| formula | symmetry | system | functional | remark | result |
|---|---|---|---|---|---|
| TaNi3AlGa | Pmmm | - | r2SCAN | - | density of states within about 0.4 eV of the Fermi energy 0.652 states/eV per atom |
| Bi2Ir2O7 | No. 227 | +0.8% uniaxial strain along [111] | r2SCAN | - | density of states within about 0.4 eV of the Fermi energy 0.336 states/eV per atom; strain-induced change in total energy 0.529 meV atom⁻¹; uniaxial normal stress (compression negative) 1.875 GPa |
| Ti4NbW3Cu4 | No. 2 | - | HSE12s | - | density of states within about 0.4 eV of the Fermi energy 0.536 states/eV per atom |
| NbSn2PtTe7Se | No. 6 | -2.25% uniaxial strain along [001], other dimensions held | PBEsol | - | density of states within about 0.4 eV of the Fermi energy 0.555 states/eV per atom; strain-induced change in total energy 4.320 meV atom⁻¹; uniaxial normal stress (compression negative) -2.138 GPa |
| Sc3IrZn2 | No. 139 | I4/mmm order with 67% unlike pairs | LDA | - | density of states within about 0.4 eV of the Fermi energy 0.614 states/eV per atom |
| TiIrSi | No. 62 | - | r2SCAN | - | density of states within about 0.4 eV of the Fermi energy 0.609 states/eV per atom |
| HfTaTeSSe2 | Pm | -1.2% biaxial strain in the (001) plane | HSE06 | - | density of states within about 0.4 eV of the Fermi energy 0.347 states/eV per atom |
| La4Zn4Mg3In | No. 6 | on the lattice of La4Zn4Al3In | r2SCAN | - | density of states within about 0.4 eV of the Fermi energy 0.718 states/eV per atom |
| FeCo4Ni8 | No. 12 | at 4 GPa | BEEF-vdW | - | density of states within about 0.4 eV of the Fermi energy 1.084 states/eV per atom; electron spin polarization in an energy window around EF -66.87 %; maximum spin magnetic moment on a single atom 2.629 μB |
| NbMo2CrN4 | P3m1 | P3m1 order with 9% unlike pairs | r2SCAN | - | density of states within about 0.4 eV of the Fermi energy 0.549 states/eV per atom |
| Mn6Zn7 | No. 166 | - | PBEsol | not the ground state; doubtful: the run may have ended in a false, metastable or unconverged electronic or spin state | density of states within about 0.4 eV of the Fermi energy 0.899 states/eV per atom; electron spin polarization in an energy window around EF -17.85 %; maximum spin magnetic moment on a single atom 3.303 μB |
| Sc4Ir3RhPt4Zn4 | No. 215 | - | SCAN+rVV10 | - | density of states within about 0.4 eV of the Fermi energy 0.297 states/eV per atom |